Computed values

CdI2-type VBr2 (space group P-3m1) was studied in constrained RPA (on PBEsol's bands without spin), where its on-site Coulomb repulsion U in the frontier d bands from constrained RPA equals 3.1 eV, its constrained-RPA Hund's rule coupling in the frontier d manifold equals 0.39 eV, its cRPA U/W ratio of the frontier d bands equals 2.93 and its ratio of the intersite electron-transfer energy cost to the hopping-induced orbital broadening equals 3.21.